{"compound": "Cd5TeSe4", "space_group": "P3m1", "system": "temperature: 300, doping: 20", "method": "r²SCAN's bands with HSE06's correction to the gap (without spin-orbit coupling)", "computed band gap of the bands used, negative for an overlap [eV]": 0.86}